Formula, Space group, Case, Method, Remark, Total spin magnetic moment of the cell [μB], Highest spin magnetic moment among all atomic sites [μB]
rhombohedral Mg3Al2Se6, "R3, No. 146", "Cu replacing Mg (Cu_Mg), 1 of 9 replaced", DFT (r2SCAN), -, 1, 0.306
CrFCl2, Immm, "S substituting for Cl, 1 in 16", DFT (LDA), -, 1, 2.979
tetragonal SrTaNO2, "I4cm, No. 108", "C replacing N (C_N), 1 of 8 replaced", DFT (PBEsol), -, 1, 0.357
Ga8PAs4Sb3, Cm, "neutral Ga vacancy (site 5 of 8), 32-atom cell", DFT (PBEsol), doubtful, 0.000, 0.000
CuSbS, Pnma, "Nb substituting for Sb, 1 in 8", AM05, "doubtful: the moment doesn't fit the electron count, so bands are partly filled on this k-mesh", 1.426, 1.066
rhombohedral NaAgC2N2, "R-3m, No. 166", "Hg replacing Ag (Hg_Ag), 1 of 4 replaced", r²SCAN+D3(BJ), "doubtful: the moment doesn't fit the electron count, so bands are partly filled on this k-mesh", 0.555, 0.017
rhombohedral BaNi2As2O8, "R-3, No. 148", "Ir replacing As (Ir_As), 1 of 8 replaced", DFT (r2SCAN), -, 16, 1.691
monoclinic In2MnZr2S6, "C2/m, No. 12", "Cd replacing In (Cd_In), 1 of 6 replaced", r²SCAN+rVV10, not the ground state, 14.07, 4.424
ε-indium sulphide, -, "Se replacing In (Se_In), dopant: Se, 6.25%", DFT (PBEsol), doubtful, 0.466, 0.113
rhombohedral Cs2Rb2HgBi2, "R-3m, No. 166", "Sn replacing Bi (Sn_Bi), 1 of 8 replaced", DFT (r2SCAN), -, 1, 0.221
orthorhombic Sc2S2BrI, "Pmm2, No. 25", "Se replacing Br (Se_Br), 1 of 4 replaced", r²SCAN+D3(BJ), -, 1, 0.606
kesterite copper zinc tin selenide, -, "W replacing Sn (W_Sn), 1 of 5 replaced", DFT (LDA), -, 1.926, 1.237
monoclinic Ga5AlN6, "Pm, No. 6", "neutral Ga-site vacancy (V_Ga) (site 5 of 5), 24-site supercell", DFT (r2SCAN), -, 3, 0.630
rhombohedral NaHS (sodium bisulfide), "R3m, No. 160", "P replacing S (P_S), 1 of 12 replaced", mBEEF, -, 1.001, 0.362
rhombohedral NaGeCl3, "R3c, No. 161", "neutral Cl-site vacancy (V_Cl), 30-site supercell", mBEEF, -, 1, 0.369
MgZn5S5Se, P3m1, "Bi substituting for Se, 1 in 4", DFT (PBEsol), "doubtful: the moment doesn't fit the electron count, so bands are partly filled on this k-mesh", 0.556, 0.127